{"formula": "MgZnCl4", "case": "sheet", "xc": "AM05", "valence band maximum below the vacuum level [eV]": 8.00}
{"formula": "MgGeN2", "sg": "#156", "xc": "r²SCAN+D3(BJ)", "C33 [GPa]": 298.5, "C44 [GPa]": 60.22, "Poisson's ratio (Voigt–Reuss–Hill average)": 0.273, "polycrystalline longitudinal sound velocity [km/s]": 7.605, "shear sound speed (polycrystalline) [km/s]": 4.252, "Debye temperature from elastic constants [K]": 619.2}
{"formula": "cubic TiSrO3", "sg": "#221", "case": "substitutional indium impurity at the titanium site (InTi), 1 in every 8 substituted", "xc": "AM05", "remark": "doubtful: it includes the strain energy of another functional's geometry", "substitution energy E_sub [eV]": 7.26}
{"formula": "beta-Sn (110)", "sg": "#141", "case": "thickness t = 8.2 Å", "measured": "Sn (I41/amd): mean surface energy = 0.685 J/m² (solid-vapour, at the melting point)", "xc": "PBE", "remark": "doubtful: it includes the strain energy of another functional's geometry", "surface energy [J/m^2]": 0.47}
{"formula": "CuPt-ordered GaAlAs2", "sg": "R3m", "case": "Ni substituting for Al, 1 in 7", "xc": "PBEsol", "remark": "doubtful: the moment doesn't fit the electron count, so bands are partly filled on this k-mesh", "cell spin magnetic moment [μB]": 2.251, "maximum spin magnetic moment on a single atom [μB]": 0.858}
{"formula": "In", "case": "(0001) thin film, thickness of about 14 Å, with substitution of the outermost In by Ag", "xc": "r2SCAN", "remark": "doubtful", "electronic density of states near the Fermi level (within about 0.2 eV) [states/eV per atom]": 0.328}
{"formula": "C49 TiSi2 (001)", "sg": "#63", "case": "thickness t = 8.9 Å", "xc": "PBE", "remark": "doubtful: it includes the strain energy of another functional's geometry", "surface energy [J/m^2]": 1.55}
{"formula": "ZnCd2Cl6", "sg": "#164", "xc": "HSE06", "computed widest gap in the density of states around E_F [eV]": 5.113, "computed energy separation between the highest filled and lowest empty states [eV]": 5.113}
{"formula": "NiCoIrSi6 (100)", "sg": "#107", "case": "thickness t = 7.7 Å", "xc": "r2SCAN", "electronic density of states near the Fermi level (within about 0.2 eV) [states/eV per atom]": 0.298}
{"formula": "face-centered cubic Cu (111)", "case": "thickness t = 8.4 Å", "xc": "PBE", "remark": "doubtful", "mean nearest-neighbour (NN) spacing [Å]": 2.550}
{"formula": "Mg3Zn2O5", "sg": "C2/m", "xc": "LDA", "electron effective mass [m₀]": 0.31}
{"formula": "MoW2Si6", "sg": "#21", "case": "neutral tungsten vacancy (VW), 36-atom cell, chemical potentials of the pure elements", "xc": "PBEsol", "defect formation enthalpy ΔH_f [eV]": 2.45}
{"formula": "BiZnK", "sg": "#129", "xc": "r2SCAN", "formation enthalpy [eV/atom]": -0.35}
{"formula": "orthorhombic MgSiN2", "sg": "Pna21", "case": "(010) surface, 6.5 Å film", "xc": "HSE06@PBE", "electron affinity [eV]": 2.32}
{"formula": "wakefieldite (VYO4)", "case": "(110)-oriented surface, thickness t = 7.5 Å", "xc": "HSE06", "electron affinity [eV]": 4.30}
{"formula": "H4CoO2Cl2", "sg": "#12", "measured": "ordered moment = 3.3 μB (for Co)", "xc": "PBEsol0", "computed widest gap in the density of states around E_F [eV]": 4.993, "computed energy separation between the highest filled and lowest empty states [eV]": 4.993, "maximum spin magnetic moment on a single atom [μB]": 2.699}
{"formula": "HfWN2", "sg": "P-6m2", "case": "O substituting for N, 1 in 18", "xc": "r2SCAN", "remark": "doubtful: it includes the strain energy of another functional's geometry", "substitution energy E_sub [eV]": -0.37}
{"formula": "ScInCu2O4", "sg": "#164", "xc": "PBEsol", "a [Å]": 3.255, "lattice constant c [Å]": 11.44, "theoretical density [g cm⁻³]": 5.547, "mean nearest-neighbour (NN) spacing [Å]": 1.900, "mean interatomic distance between scandium and its 6 nearest neighbouring atoms [Å]": 2.125}
{"formula": "In2S3 (10-11)", "sg": "#167", "case": "thickness t = 11.0 Å", "xc": "PBE", "valence band maximum below the vacuum level [eV]": 6.32}
{"formula": "PdPt3GeSi3", "sg": "#6", "case": "substitutional aluminum impurity at the silicon site (AlSi) (next to 2 Ge, 1 Pd and 5 Pt), with 16.7% aluminum", "xc": "PBE", "electronic density of states near the Fermi level (within about 0.4 eV) [states/eV per atom]": 0.241}
{"formula": "MnS", "sg": "#166", "case": "substitutional antimony impurity at the manganese site (SbMn), 1 in every 14 substituted", "xc": "SCAN", "cell spin magnetic moment [μB]": 4, "maximum spin magnetic moment on a single atom [μB]": 4.359}
{"formula": "Heusler InCu2Sc", "sg": "#225", "case": "substitutional cadmium impurity at the indium site (CdIn), 1 in every 8 substituted", "xc": "PBE", "electronic density of states near the Fermi level (within about 0.4 eV) [states/eV per atom]": 0.405}
{"formula": "Co2AlO4", "sg": "Fd-3m", "xc": "PBE", "a [Å]": 8.251, "theoretical density [g cm⁻³]": 4.939, "mean nearest-neighbour (NN) spacing [Å]": 1.872, "mean interatomic distance between aluminum and its 4 nearest neighbouring atoms [Å]": 1.798}
{"formula": "Mg2PBr (11-20)", "sg": "#160", "case": "thickness t = 8.5 Å", "xc": "PBE", "surface energy [J/m^2]": 0.31}